Formula & Symmetry & System & Method & Remark & Electron affinity [eV] & expt. \\
\hline
CuInO₃ (112̄0) surface & R3m & slab thickness = 10.2 Å & HSE06 & doubtful: the cells may differ in a second way, such as a distortion that only some of them made, so their differences needn't come from the stated change & 5.37 & - \\
TiSnPtS6 & R3 & sheet, 1 layer & mTASK & doubtful & 5.13 & - \\
BaSeS & Cmcm & 2D sheet, 1-layer-thick film & HLE17 & - & 3.81 & - \\
CsNa₂F₃ (010) surface & Immm & slab thickness = 11.4 Å & PBEsol & - & 1.00 & - \\
manganese(IV) oxide (001) surface & Fd3̄m & slab thickness = 4.0 Å & HSE06 & not the ground state & 5.23 & MnO2 (β, P42/mnm): electron affinity 5.29 eV (pyrolytic, high vacuum after heat treatment) \\
SnPtS₂Te₂ (010) surface & Imm2 & slab thickness = 7.8 Å & r2SCAN & - & 4.92 & - \\
ordered Ga₀.₄Al₀.₆Sb (100) surface & I4̄m2 & slab thickness = 4.3 Å & r2SCAN & - & 3.73 & - \\
AgBr3 & R-3m & (11-20) surface, 4.2 Å film & r2SCAN & - & 5.22 & - \\
Rb₂NaRhCl₆ (112̄0) surface & P3̄m1 & slab thickness = 10.4 Å & SG4 & - & 4.03 & - \\
Ga₃Al₂NP₄ (010) surface & Cm & slab thickness = 3.7 Å & PBEsol & - & 3.64 & - \\
BaCuPS₄ (100) surface & I4̄ & slab thickness = 13.5 Å & PBEsol & - & 2.85 & - \\
RbSnCl₂I (110) surface & P1̄ & slab thickness = 9.2 Å & HLE16 & - & 3.77 & - \\
CaHgO2 & P63/mmc & (11-20) surface, 5.3 Å film & SOGGA & - & 2.35 & - \\
Pt₃TeS₂Se₃ & Cm & 2D sheet, layer count 2 & rVV10 & doubtful & 4.55 & - \\
α-dimagnesium tricarbide (001) surface & - & slab thickness = 9.3 Å & PBEsol & - & 2.67 & - \\
calcium dichloride (101) surface & P4₂/mnm & slab thickness = 3.5 Å & PBEsol & - & 2.17 & - \\